{"compound": "rhombohedral CoSi4Ti", "space_group": "R-3m, no. 166", "system": "(11-20) facet, film thickness 5.4 Å", "method": "r2SCAN meta-GGA", "work function Φ [eV]": 4.5}
{"compound": "MoNi2Zn", "system": "(110)-oriented slab, ~7 Å thick", "method": "BEEF-vdW", "work function Φ [eV]": 4.6}